compound  symmetry  case  method  remark  result
In6SbAs2P3  P31m  (10-10) surface, 19.5 Å film  PBE  -  E_vac − E_CBM 4.38 eV
Si2N2O  Cmc21  B substituting for Si, 1 in 12  r2SCAN  -  length of lattice vector a 8.818 angstrom; b-axis length 5.445 angstrom; c 4.825 angstrom; average nearest-neighbor distance at the 4-coordinate dopant site 1.557 angstrom; ΔV_atom/V_atom -2.449 %
MoSnS4  P-6m2  antimony on the tin site, 1 of 4 replaced  r²SCAN+rVV10  -  calculated energy separation between the highest filled and lowest empty states 0.000 eV
1T-Nb2CS2  P-3m1  -  PBE+rVV10L  -  density of states within about 0.2 eV of the Fermi energy 0.256 states/eV per atom
GeBiSbTe4  C2/m  2D slab, 2 monolayers  rev-vdW-DF2  -  E_vac − E_CBM 4.38 eV
SrSnS3  Pnma  (010) surface, 5.8 Å film  PBE  -  E_vac − E_VBM 6.13 eV
Pd4S (tetrapalladium sulfide)  P-421c  (001) slab, t_film = 8.3 Å  PBEsol  -  surface energy γ 1.57 J/m²
AlN (aluminum nitride)  F-43m  (110) slab, t_film = 6.2 Å  r²SCAN+D3(BJ)  doubtful: it includes the strain energy of another functional's geometry  surface energy γ 2.77 J/m²
(10-10)-oriented hcp technetium surface  -  t_film = 14.1 Å  PBE  doubtful  density of states within about 0.2 eV of the Fermi energy 1.054 states/eV per atom
GeSiO4  P-421m  (001) surface, 5.6 Å film  PBE  doubtful: it includes the strain energy of another functional's geometry  surface energy γ 0.60 J/m²
α-MgH2  P42/mnm  (100) surface, 6.7 Å film  PBEsol  -  geometric slab thickness excluding atomic radii 6.444 angstrom; shortest interatomic distance 1.885 angstrom
AuCu3-type ScIn3  Pm-3m  (111) surface, 12.9 Å film  PBEsol  -  density of states within about 0.2 eV of the Fermi energy 0.552 states/eV per atom
ZrSnSe4  P2/m  sheet, 1 layer  PBE+D3(BJ)  -  cleaving energy 0.39 J/m²
(100)-oriented Co3NiCu2 surface  C2/m  t_film = 4.1 Å  PBE  -  work function 4.91 eV
(001)-oriented PdAu2 surface  I4/mmm  t_film = 6.0 Å  SevenNet-0 (machine-learned potential)  -  surface energy γ 0.95 J/m²
HfNb2VO8  Pmmm  -  r2SCAN  -  magnetization M 0.25 Bohr magnetons per atom